Computed values

With DFT (r2SCAN), we obtain for orthorhombic ZrSi3O8 (space group Cmmm) a formation enthalpy of -2.89 eV/atom. With r2SCAN+D3(BJ), we obtain for monoclinic TaScO4 (space group C2/c) a formation enthalpy of -3.47 eV/atom. Calculations on orthorhombic ordered In0.75Ga0.25As0.25Sb0.75 (space group Pmm2) with SCAN (remark: doubtful: it includes the strain energy of another functional's geometry) yield a formation enthalpy of -0.18 eV/atom. With DFT (PBEsol), we obtain for TeTiO4 (space group Cmmm) a formation enthalpy of -1.99 eV/atom. With DFT (PBE), we obtain for TiWAl4 (space group Amm2) a formation enthalpy of -0.23 eV/atom. Calculations on tetragonal Co2MgF8 (space group I422) with PBE+U yield a formation enthalpy of -2.49 eV/atom. Calculations on cubic ordered Hf0.75Zr0.25N (space group Pm-3m) with SevenNet-l3i5 (machine-learned potential) yield a formation enthalpy of -1.77 eV/atom. Calculations on WMo7N8 (space group P3m1) with RPBE (remark: doubtful: it includes the strain energy of another functional's geometry) yield a formation enthalpy of -0.20 eV/atom. With MACE-MPA-0 (machine-learned potential), we obtain for trigonal AlSc2N3 (space group P-3m1) (ordered, space group P3m1, 33% unlike pairs) a formation enthalpy of -1.68 eV/atom. With DFT (PBE), we obtain for MgMnO2 (space group P3m1) (remark: not the ground state) a formation enthalpy of -1.97 eV/atom. With MACE-MPA-0 (machine-learned potential), we obtain for hexagonal Zn2Ca (space group P6/mmm) a formation enthalpy of -0.29 eV/atom. In the lab, Zn2Ca (Imma) shows a formation enthalpy of -22.5 kcal/mol (298 K). With PET-OMat-S (machine-learned potential), we obtain for orthorhombic ordered Sc0.5Al0.25In0.25N (space group Fmmm) a formation enthalpy of -1.11 eV/atom. Calculations on monoclinic ordered HfS1.5Te0.25Se0.25 (space group Pm) with DFT (LDA) (remark: doubtful: it includes the strain energy of another functional's geometry) yield a formation enthalpy of -1.53 eV/atom. Calculations on orthorhombic In4NAs3 (space group Amm2) with DFT (LDA) yield a formation enthalpy of -0.05 eV/atom. With DFT (LDA), we obtain for trigonal ordered Sn0.5Ge0.5S2 (space group P-3m1) a formation enthalpy of -0.41 eV/atom. Calculations on tetragonal ordered MgZr0.5Ti0.5O3 (space group P4/mmm) with DFT (PBE) yield a formation enthalpy of -2.50 eV/atom. Calculations on trigonal CdPb2Br6 (space group P3m1) with DFT (r2SCAN) (remark: doubtful: it includes the strain energy of another functional's geometry) yield a formation enthalpy of -1.16 eV/atom. Calculations on orthorhombic Cu3CTe (space group Pmmm) with DFT (PBE) yield a formation enthalpy of 0.53 eV/atom. Calculations on monoclinic W6C5 (space group C2/m) with DFT (PBEsol) yield a formation enthalpy of 0.07 eV/atom. Calculations on orthorhombic CdSrAsCl (space group Pmm2) with SevenNet-l3i5+D3(BJ) (machine-learned potential) (remark: doubtful) yield a formation enthalpy of -1.18 eV/atom. With DFT (PBEsol), we obtain for cubic SiO2 (space group P2_13) a formation enthalpy of -2.88 eV/atom. As measured, SiO2 (cristobalite) has a formation enthalpy of -909.5 kJ/mol (298 K). Calculations on tetragonal Mo5Ge3 (space group I4/mcm) with PET-OMat-S (machine-learned potential) yield a formation enthalpy of -0.11 eV/atom. Calculations on tetragonal SiPdGe (space group P4/nmm) with PET-OMAD-S (machine-learned potential) yield a formation enthalpy of -0.01 eV/atom. Calculations on C11b CuHf2 with optB86b-vdW yield a formation enthalpy of -0.17 eV/atom.